## Cd3ZnS3Te [R3m], (11-20) surface, 12.4 Å film
r2SCAN results
remark: doubtful: it includes the strain energy of another functional's geometry
γ_surf: 0.65 J m⁻²